calcium plutonium iodide CaPu2I6 (#12) by r2SCAN+rVV10 -> nearest neighbours (Ca–I) 3.13 Å, nearest neighbours (Pu–I) 3.18 Å
Rh2Ir3 intermetallic (#139) by DFT-r2SCAN -> nearest neighbours (Ir–Ir) 2.69 Å, nearest neighbours (Rh–Ir) 2.70 Å
Ba2ZnIn4Ga3 intermetallic (#115) by DFT-r2SCAN -> nearest neighbours (In–Ga) 2.73 Å, nearest neighbours (Zn–In) 2.78 Å, nearest neighbours (Ba–In) 3.64 Å
Y2HfZrAs4 (P2/m) by DFT-r2SCAN -> nearest neighbours (Hf–As) 2.74 Å, nearest neighbours (Zr–As) 2.75 Å, nearest neighbours (Y–As) 2.86 Å
ScRhGa4 intermetallic (#63) by DFT-r2SCAN -> nearest neighbours (Rh–Ga) 2.43 Å, nearest neighbours (Ga–Ga) 2.64 Å, nearest neighbours (Sc–Ga) 2.79 Å
strontium calcium arsenide SrCaAs2 (#189) by r2SCAN+rVV10 -> nearest neighbours (As–As) 2.45 Å, nearest neighbours (Ca–As) 3.08 Å, nearest neighbours (Sr–As) 3.08 Å
Hf3AuCN (#164) by DFT-r2SCAN -> nearest neighbours (Hf–C) 2.24 Å, nearest neighbours (Hf–N) 2.26 Å, nearest neighbours (Hf–Au) 2.87 Å
YMg3Pt intermetallic (#11) by DFT-r2SCAN -> nearest neighbours (Mg–Pt) 2.75 Å, nearest neighbours (Y–Pt) 2.82 Å
C3H5BrCuN3S (#14) by r2SCAN+rVV10 -> nearest neighbours (N–H) 1.02 Å, nearest neighbours (C–H) 1.08 Å, nearest neighbours (C–N) 1.30 Å, nearest neighbours (C–S) 1.70 Å, nearest neighbours (Cu–S) 2.27 Å, nearest neighbours (Cu–Br) 2.47 Å
iron iridium bromide FeIrBr6 (#163) by r2SCAN+U+rVV10 -> nearest neighbours (Ir–Br) 2.49 Å, nearest neighbours (Fe–Br) 2.55 Å
strontium lead titanium oxide SrPbTi2O6 (#38) by DFT-r2SCAN -> nearest neighbours (Ti–O) 1.79 Å, nearest neighbours (Pb–O) 2.48 Å, nearest neighbours (Sr–O) 2.67 Å
SrNbO2N (#99) by DFT-r2SCAN -> nearest neighbours (Nb–N) 1.80 Å, nearest neighbours (Nb–O) 2.02 Å, nearest neighbours (Sr–O) 2.62 Å